| Crystal | System | Method | Remark | Ionization potential (IP) [eV] |
|---|---|---|---|---|
| CdInAlS<sub>4</sub> | nanosheet, bilayer, 180° twist, S above subsurface S | r2SCAN+rVV10 | doubtful | 5.28 |